With r²SCAN+rVV10, we obtain for initially clean Rh(100) after adsorption of 7.0 I atoms per nm² (1.15 nm² cell) (remark: from a provisional projection; its electronic state is in doubt; r2SCAN+rVV10's magnetism here may be an artefact) a ⟨ICOHP⟩ of intact Rh–Rh back bonds, before modification, surface Rh sites taking up 2 added I of -1.33 eV and an average back-bond ICOHP to Rh after surface modification (unbroken bonds, surface Rh with 2 added I) of -1.22 eV.